PBEsol gives the V_Be (q = 0) defect in Cd3BeS2Te2 [R3m, #160] (32-atom cell) (remark: doubtful) a total spin moment m_s of the cell of 0.222 μB and a maximum site-projected spin moment of 0.043 μB.

GAM predicts that the Ru_Ge defect in orthorhombic perovskite zinc metagermanate (1 in 8) has a total spin moment m_s of the cell of 1.999 μB and a maximum site-projected spin moment of 1.468 μB.

r2SCAN gives the H_O defect in scheelite-type yttrium orthovanadate [I41/a, #88] (12.5% H) a total spin moment m_s of the cell of 1 μB and a maximum site-projected spin moment of 0.765 μB.

vdW-DF-C09 predicts that the Al_Ir defect in IrCs2F2Br4 [C2/m, #12] (1 in 4) has a total spin moment m_s of the cell of 3.983 μB and a maximum site-projected spin moment of 0.774 μB.

rVV10 predicts that the H_O defect (site 1 of 3) in sulfur trioxide [P21/c, #14] (1 in 24) has a total spin moment m_s of the cell of 1 μB and a maximum site-projected spin moment of 0.177 μB.

r2SCAN gives the V_Mn (q = 0) defect in MnAg2GeS4 [I-4, #82] (32-atom cell) a total spin moment m_s of the cell of 3 μB and a maximum site-projected spin moment of 4.354 μB.

PBEsol gives a vanadium substitutional in iron [Fm-3m, #225] (1 in 27) (remark: doubtful: the cells may be in different spin or electronic states, so their differences needn't come from the stated change) a total spin moment m_s of the cell of 4.384 μB.

HISS predicts that the As_Si defect in iron disilicide [P4/mmm, #123] (1 in 16) (remark: doubtful) has a total spin moment m_s of the cell of 4.29 μB.

TASK predicts that Fe substituting for Zn in chalcopyrite ZnGeAs2 [I-42d] (1 in 8) has a total spin moment m_s of the cell of 3.997 μB and a maximum site-projected spin moment of 3.442 μB.

r2SCAN predicts that the Fe_Pd defect (site 1 of 7) in Au3Pd13 [Amm2, #38] (1 in 26) (remark: doubtful) has a total spin moment m_s of the cell of 11.22 μB.

LDA gives the Cl_Li (q = 0) defect in OsLiCl6 [C2/m, #12] (32-atom cell) a total spin moment m_s of the cell of 0.000 μB and a maximum site-projected spin moment of 1.494 μB.

LDA predicts that the B_C defect (site 3 of 3) in Si3C [R3, #146] (1 in 12) (remark: doubtful) has a total spin moment m_s of the cell of 0.012 μB and a maximum site-projected spin moment of 0.001 μB.

r2SCAN gives the Ta_Mg defect in magnesium metasilicate post-perovskite (1 in 12) a total spin moment m_s of the cell of 1 μB and a maximum site-projected spin moment of 0.526 μB.

r2SCAN gives the V_Cl (q = 0) defect (next to 3 Mn) in Mn2MgCl6 [C2/m, #12] (36-atom cell) (remark: not the ground state) a total spin moment m_s of the cell of 39 μB and a maximum site-projected spin moment of 4.571 μB.

LDA gives the H_O defect (site 3 of 3) in magnesium selenate [Pnma, #62] (1 in 32) a total spin moment m_s of the cell of 1 μB and a maximum site-projected spin moment of 0.315 μB.

r²SCAN+rVV10 gives the B_C defect in magnesium cyanamide [I-42d, #122] (1 in 8) a total spin moment m_s of the cell of 1 μB and a maximum site-projected spin moment of 0.257 μB.

r²SCAN+rVV10 gives the P_O defect in Cu2SrO2 [I41/amd, #141] (1 in 20) a total spin moment m_s of the cell of 1 μB and a maximum site-projected spin moment of 0.180 μB.

PBEsol+SOC gives Fe substituting for Al in L12 TiAl3 [Pm-3m] (1 in 24) (remark: doubtful) a total spin moment m_s of the cell of 1.046 μB.

r2SCAN gives the V_Ga (q = 0) defect (site 3 of 3) in Ga6PAs5 [P31m, #157] (36-atom cell) (remark: doubtful) a total spin moment m_s of the cell of 0.250 μB and a maximum site-projected spin moment of 0.051 μB.

HLE16 predicts that the V_O (q = 0) defect (site 3 of 3) in βII-lithium manganese silicate (32-atom cell) has a total spin moment m_s of the cell of 20 μB and a maximum site-projected spin moment of 4.638 μB.

r²SCAN+rVV10 predicts that the Se_Pt (q = 0) defect in a sheet of Pt2MnSe6 (27-atom cell) has a total spin moment m_s of the cell of 9 μB and a maximum site-projected spin moment of 3.370 μB.

PBEsol gives the N_O defect (site 8 of 8) in W4Zn3MgO16 [P2, #3] (1 in 32) a total spin moment m_s of the cell of 1 μB and a maximum site-projected spin moment of 0.527 μB.

mBJ predicts that the Ca_Li defect in ferroelectric lithium tantalate [R3c, #161] (1 in 8) (remark: doubtful) has a total spin moment m_s of the cell of 0.227 μB and a maximum site-projected spin moment of 0.058 μB.

mBJ gives the Pb_Bi defect in BiCsSe2 [R-3m, #166] (1 in 7) a total spin moment m_s of the cell of 1 μB and a maximum site-projected spin moment of 0.102 μB.

optB88-vdW+U predicts that the Mn_As (q = 0) defect in Mn2CaNAs [Cmcm, #63] (30-atom cell) has a total spin moment m_s of the cell of 6.002 μB and a maximum site-projected spin moment of 4.284 μB.

r²SCAN+D3(BJ)-ATM predicts that the Sb_S defect in Ga2S2Te [I41md, #109] (1 in 12) (remark: doubtful) has a total spin moment m_s of the cell of 0.333 μB and a maximum site-projected spin moment of 0.068 μB.

r2SCAN gives the Cd_Sn defect in calcium orthostannate [Pbam, #55] (1 in 4) a total spin moment m_s of the cell of 2 μB and a maximum site-projected spin moment of 0.294 μB.

r2SCAN gives manganese aluminum [Pm-3m, #221] (remark: doubtful) a total spin moment m_s of the cell of 52.06 μB.

mBEEF predicts that the V_Na (q = 0) defect (site 3 of 3) in sodium sulfite [P-3, #147] (36-atom cell) has a total spin moment m_s of the cell of 1 μB and a maximum site-projected spin moment of 0.218 μB.

r2SCAN predicts that the V_Ca (q = 0) defect in CaP2N4 [Cc, #9] (28-atom cell) (remark: doubtful) has a total spin moment m_s of the cell of 0.446 μB and a maximum site-projected spin moment of 0.204 μB.

r2SCAN predicts that Nb substituting for Zn (site 2 of 4) in 8H-ZnS [P63mc] (1 in 24) (remark: doubtful: the moment doesn't fit the electron count, so bands are partly filled on this k-mesh) has a total spin moment m_s of the cell of 1.5 μB and a maximum site-projected spin moment of 0.926 μB.

PBEsol gives Ge substituting for In (next to 4 As) in In2PAs [Pmn21] (1 in 16) (remark: doubtful) a total spin moment m_s of the cell of 0.303 μB and a maximum site-projected spin moment of 0.026 μB.